{"compound": "In4Rh5Zr", "space_group": "#123", "method": "DFT-r2SCAN", "orbital-resolved DOS at E_F for Zr 4d (eV⁻¹ per Zr atom)": 0.29, "orbital-resolved DOS at E_F for Rh 4d (eV⁻¹ per Rh atom)": 0.63, "orbital-resolved DOS at E_F for In 5s (eV⁻¹ per In atom)": 0.035, "orbital-resolved DOS at E_F for In 5p (eV⁻¹ per In atom)": 0.22}
{"compound": "CGaMoNb", "space_group": "#164", "method": "DFT-r2SCAN", "lightness (L*)": 74, "a* value": 1, "b* value": -3, "chroma (C*_ab)": 3}
{"compound": "Nb5Cr4Mn", "space_group": "P4/mmm", "method": "DFT-r2SCAN", "plasma energy ħω_p [eV]": 5.87, "√⟨v_F²⟩ [×10⁵ m/s]": 5.03, "electrical resistivity times electron MFP [×10⁻¹⁶ Ω m²]": 7.84, "minimum plasma frequency [eV]": 5.06, "maximum plasma energy ħω_p [eV]": 6.24, "ρ_0λ along the best axis [×10⁻¹⁶ Ω m²]": 6.84}
{"compound": "Na2Cr2O7·2H2O", "space_group": "P21", "method": "r2SCAN shifted to the HSE06 gap", "optical absorption edge at 1 μm⁻¹ (direct transitions only) [eV]": 4.32, "computed blueshift of the absorption onset from the bandgap [eV]": 0.02, "optical absorption edge at 10 μm⁻¹ (direct transitions only) [eV]": 4.43, "direct absorption coefficient at 589 nm [per μm]": 0.00, "ideal solar cell efficiency η (thickness L = 0.5 μm, direct absorption) [%]": 0.0}
{"compound": "CuZrF6·4H2O", "space_group": "#14", "method": "DFT-HSE06", "magnitude of the largest Cu magnetic moment within atomic spheres [μ_B]": 0.81}
{"compound": "CuNi2Y3", "space_group": "#123", "method": "DFT-r2SCAN", "Y–Ni nearest-neighbor distance [Å]": 2.92, "Y–Cu nearest-neighbor distance [Å]": 2.99}
{"compound": "Cs4S4Ti", "space_group": "#137", "method": "r2SCAN+rVV10 shifted to the HSE06 gap", "real part of the refractive index at 589 nm with the electric field perpendicular to c": 2.05, "n (E ∥ c, λ = 589 nm)": 2.04}
{"compound": "Cu5Zn3", "space_group": "#65", "method": "DFT-r2SCAN", "atomic volume [Å^3/atom]": 12.2}
{"compound": "CaCuLaSe2Te", "space_group": "#63", "method": "r2SCAN + SOC", "hole-band spin splitting [meV]": 0.00, "k-linear spin-splitting coefficient of the valence band [eV Å]": 0.00, "CB spin splitting [meV]": 0.00, "k-linear conduction-band spin-splitting coefficient [eV Å]": 0.00}
{"compound": "BiMg3Sb", "space_group": "#2", "method": "r2SCAN+rVV10", "energy offset between the first and second valence bands [eV]": 0.24}
{"compound": "HfNb4Ti", "space_group": "#2", "method": "DFT-r2SCAN", "E_form [eV per atom]": 0.06}
{"compound": "LaBS3O12", "space_group": "C2/c", "method": "DFT-HSE06", "computed minimum direct band gap [eV]": 7.57, "computed SOC-corrected band gap [eV]": 7.48}